Calculated properties

Zn2SiGeP4 (space group No. 82), neutral Va_Zn defect (site 2 of 2), 40-atom cell, chemical potentials of the pure elements; r2SCAN+rVV10+SOC (remark: doubtful: it includes the strain energy of another functional's geometry); defect formation energy: 3.6 eV
MgVI4, neutral I_V defect in a sheet, 36-atom supercell; r2SCAN+D3(BJ); total spin moment per cell: 16 μ_B; maximum atom-resolved spin moment: 2.801 μ_B
Zr3Fe2Si3 (space group Cmcm); r²SCAN; cell parameter a: 3.844 Å; b-axis length: 10.01 Å; c: 12.95 Å
YbBi2O4I (space group No. 123), N_O defect, 1 out of 16; PBEsol (remark: doubtful: two programs disagree under PBEsol); substitutional energy: 4.5 eV
SrSn2Te3 (space group No. 26), Ge_Sn defect (6-fold site), 1 out of 8; HSE06; theoretical largest energy gap near the Fermi level: 0.809 eV; theoretical occupied-unoccupied gap: 0.809 eV
CoCr2Te4, (001) film, about 12 Å thick (on the ordered crystal's own axes); PBEsol; cell parameter a: 3.942 Å; b-axis length: 13.03 Å; nearest-neighbor distance averaged over all atoms: 2.583 Å; distance between the outermost atomic planes: 10.83 Å
SnPtS2Se2 (space group Cm), sheet, 1 layer; HSE06+D3; nearest-neighbor distance averaged over all atoms: 2.456 Å; distance between the outermost atomic planes: 2.886 Å; cell parameter a: 3.663 Å; b-axis length: 6.317 Å
Ta4NbW11 (space group No. 115), neutral Va_Ta defect (next to 8 W), 32-atom supercell; PBEsol+DMFT; highest long-lived on-site d-electron moment in the paramagnetic (PM) phase: 0.000 μ_B; largest equal-time local magnetic moment of any d shell: 1.708 μ_B
Ba2AuSn3 (space group No. 69), Pt_Au defect, 1 out of 4; N12; electronic DOS in a window of about ±0.4 eV centered on the Fermi energy: 0.469 states/eV per atom
(110) Ti4AuIn3 surface (space group No. 123), 10.4 Å thick layer; r²SCAN; nearest-neighbor distance averaged over all atoms: 2.871 Å; film thickness measured between the outermost atomic centers: 8.809 Å; minimum interatomic distance: 2.729 Å
HfRe3S4Te4 (space group R3m), neutral S vacancy (next to 1 Hf and 2 Re), 24-atom cell, from the pure elements; TM (remark: doubtful: it includes the strain energy of another functional's geometry); defect formation energy: 3.9 eV
Zr3RuAl3Ge2 (space group No. 157); optB88-vdW; electronic DOS in a window of about ±0.4 eV centered on the Fermi energy: 0.549 states/eV per atom